1. tetragonal (P42/nmc) phase of Hf0.5Zr0.5O2 doped with B on 12.5% of cation sites, with 3.12% of the O sites vacant for charge compensation, stress-free, one quasi-random Hf14Zr14B4O62 cell: DFT (LDA) (remark: not checked against measurements; the tetragonal cell is distorted, and is tetragonal only on average) theoretical band gap (counting any defect levels) 3.14 eV
2. silicon (Si), Pd interstitial defect: DFT-HSE06 (remark: a lower state may be missing; a further charge may be stable; this method missed its lab check) only stable charge state 0.00 e
3. 4H-silicon carbide, Sc-H pair (Sc(Si)–H(i)), 4H polytype, charge -2, Cs symmetry, local vibrational mode: the 2nd highest of 3: DFT-r2SCAN harmonic frequency ω 1333 1/cm, harmonic mode frequency ω (96-site supercell, Brillouin zone sampled at one point) 1332 1/cm, harmonic vibrational frequency of the deuterated defect (H → D) 1004 1/cm
4. am-InGaZnO4, O atom (bonded to 1 In, 1 Ga and 1 Zn; 3.49 Å from the defect) at interstitial H (charge -1; as a hydroxyl; nearest metals Ga at 2.5 Å, Zn at 2.7 Å, In at 3.0 Å, In at 3.2 Å and Zn at 3.6 Å): DFT-r2SCAN (remark: such values missed their lab check; a learned potential made the glass; metals trap two of the electrons, and in HSE06 such forms are almost never as stable as charge +1; includes a lasting rearrangement of the glass; the sign means little, as η is near 1) NQCC C_Q for ¹⁷O -4.67 MHz, electric-field-gradient (EFG) asymmetry η 0.95